At the r²SCAN level, Bi2 I5 La1 Te2 in Pm, no. 6 shows a V/N of 42.9 A^3/atom. At the HSE level, Cl1 F6 H1 K2 in P4/mbm, no. 127 shows a calculated smallest valence-to-conduction band separation at the same k-point of 5.97 eV, a ρ of 2.40 g/cm^3 and an energy relative to the most stable decomposition products of 7 meV per atom. At the r2SCAN+rVV10 level, CaZn in Cmcm shows a ρ of 3.40 g/cm^3, an energy relative to the most stable decomposition products of 0 meV per atom, a cohesive energy E_c of 2.18 eV atom⁻¹ and a Fermi-level density of states of 0.75 per eV per atom. As measured, it has a density of 3.23 g/cm³ (CrB type, X-ray density, X-ray diffraction). At the r2SCAN+rVV10 level, As3 Ba3 Cu1 Li2 in P6̄m2, no. 187 shows a ρ of 5.07 g/cm^3, an energy relative to the most stable decomposition products of 27 meV per atom and a cohesive energy E_c of 3.65 eV atom⁻¹. According to HSE, scotlandite (PbSO₃) has a calculated energy band gap of 4.44 eV. At the r2SCAN+rVV10 level, Ca1 Pt2 Sr3 in P4̄m2, no. 115 shows a total magnetic moment per atom of 0.00 μ_B/atom. At the Boltzmann equation in PET-MAD, on a structure that the potential relaxed and DFT didn't level, B2 Pb1 S4 in I422, no. 97 (temperature: 300) shows a MLIP-BTE ⟨κ_lat⟩ at 300 K of 5.70 W m-1 K-1, a highest principal lattice thermal conductivity at 300 K from the Peierls–Boltzmann equation with a machine-learned force field of 14.43 W m-1 K-1, a phonon thermal conductivity κ_ph in the direction where it is lowest, from the Boltzmann equation with an ML potential at 300 K of 1.33 W m-1 K-1, a ratio of largest to smallest principal lattice thermal conductivity at 300 K from the phonon Boltzmann equation with a machine-learnt potential of 10.87, a directionally averaged lattice thermal conductivity κ_L of the isotopically pure crystal at 300 K from the phonon BTE with an ML potential of 5.98 W m-1 K-1 and a mean relative phonon linewidth at 300 K (BTE, machine-learning potential) of 2.4 %. According to Boltzmann equation in PET-MAD, on a structure that the potential relaxed and DFT didn't, CaLa2S2I4 in C2/m (temperature: 300) has a MLIP-BTE ⟨κ_lat⟩ at 300 K of 1.01 W m-1 K-1, a highest principal lattice thermal conductivity at 300 K from the Peierls–Boltzmann equation with a machine-learned force field of 1.42 W m-1 K-1, a phonon thermal conductivity κ_ph in the direction where it is lowest, from the Boltzmann equation with an ML potential at 300 K of 0.60 W m-1 K-1, a ratio of largest to smallest principal lattice thermal conductivity at 300 K from the phonon Boltzmann equation with a machine-learnt potential of 2.37, a directionally averaged lattice thermal conductivity κ_L of the isotopically pure crystal at 300 K from the phonon BTE with an ML potential of 1.02 W m-1 K-1 and a mean relative phonon linewidth at 300 K (BTE, machine-learning potential) of 2.8 %. At the r2SCAN+rVV10 level, NHF6 in I-4m2 shows a heat of formation of -0.72 eV atom⁻¹. According to r2SCAN+rVV10, Br1 Cl2 Ge1 K1 in P2₁/m, no. 11 has a heat of formation of -1.42 eV atom⁻¹. According to r2SCAN+rVV10, RbNaTiSe3 in C2/c has a ρ of 3.86 g/cm^3, an energy relative to the most stable decomposition products of 8 meV per atom and a cohesive energy E_c of 3.90 eV atom⁻¹. According to r²SCAN, SrZr4(AsO4)6 in R-3 has an ε(0) of 11.5. At the r²SCAN level, LiAl7Si2N10 in P21 shows a conduction-band effective mass of 0.36 m_0. According to PBEsol, harmonic, Ac1 H3 Rh1 in Pm3̄m, no. 221 has a PBEsol frequency of the lowest zone-center optical mode (imaginary given as negative) of 97 1/cm, an ω_max(Γ) (PBEsol, no NAC) of 911 1/cm, a minimum phonon wavenumber over wave vectors that double the unit cell (DFT-PBEsol, negative when imaginary) of 56 1/cm, a most negative imaginary-mode wavenumber calculated with the PBEsol functional (0 if none) of 0 1/cm, a maximum phonon frequency (PBEsol) of 912 1/cm and a mean vibrational frequency calculated with the PBEsol functional of 502 1/cm. At the r²SCAN level, NaN3 in P6/mmm shows a heat of formation of -0.10 eV atom⁻¹. When NaN3 (R-3m) is measured, the formation enthalpy is 0.0562 eV/atom (298.15 K). According to r²SCAN, Ca1 O6 W2 in Pmn2₁, no. 31 has a width of the transparency window above the lowest plasmon of 1.70 eV, a width of the hyperbolic energy window of 0.00 eV, a C* value in CIELAB colour space of 105.0, a CIELAB L* of 84, an a* of 0.00 and a yellowness (b*) of 105.0.